According to rev-vdW-DF2, HN(CH3)2 on clean Au(111) (not dissociated, surface concentration 0.86E14 cm-2) (remark: the real surface's reconstruction is left out) has a shortest bond length between an N atom of the adsorbate and an Au atom of the surface of 2.39 Å.